Calculated properties

α-cristobalite SiO2(101) with 4.9 single silanols per nm², band of the rock of CH3 bonded to Si (the highest in wavenumber of 3 such; 3 modes per cell) at the reacting site before the step O-SiMe3* + SiH2Cl2 → O-SiH2Cl* + SiMe3Cl (earlier: SiMe3(NMe2) binds at O-H and loses NMe2 as HNMe2), 1.6 nm² cell by DFT-PBEsol (remark: such values missed their lab check in r2SCAN+rVV10) -> intensity-weighted average harmonic wavenumber 831 cm-1